Simulation summary

formula	theory	remark	minimum energy thermochemically required for the reaction at 0 K [eV]
gas-phase dissociative ionization e⁻ + disilazane → SiH3NH + SiH3⁺ + 2 e⁻	ωB97M-V//ωB97X-D3(BJ)	not checked against measurements	12.63
electron-impact dissociative attachment of WHCl3 gas forming WHCl2 and Cl⁻	ωB97M-V//ωB97X-D3(BJ)	not checked against measurements	0.69
the gas-phase ion-pair formation e⁻ + TiF3 → TiF2⁺ + F⁻ + e⁻	CCSD(T)//ωB97X-D3(BJ)	not checked against measurements	11.01
electron-impact dissociative attachment of InF(NH2) gas forming In(NH2) and F⁻	CCSD(T)//ωB97X-D3(BJ)	not checked against measurements	-0.25
polar dissociation of an isolated YCl3(C2H4) molecule to YCl3⁻ and C2H4⁺ by electron impact	r2SCAN-D4//ωB97X-D3(BJ)	not checked against measurements	9.39
the gas-phase dissociative ionization e⁻ + ZnCl2(OH2) → ZnCl(OH2) + Cl⁺ + 2 e⁻	ωB97M-V//ωB97X-D3(BJ)	not checked against measurements	17.57
gas-phase dissociative ionization e⁻ + SeH(OtBu) → SeH⁺ + OtBu + 2 e⁻	B2GP-PLYP-D3(BJ)//ωB97X-D3(BJ)	not checked against measurements	11.94
gas-phase ion-pair formation e⁻ + BMe2Et → BMe2⁺ + C2H5⁻ + e⁻	PBE0-D3(BJ)//ωB97X-D3(BJ)	not checked against measurements	10.56